Zn2Ir3Fe (Cmmm), (010) slab, thickness t = 19.0 Å by PET-OMat-S (machine-learned potential) → surface energy per unit area 2.07 J m⁻²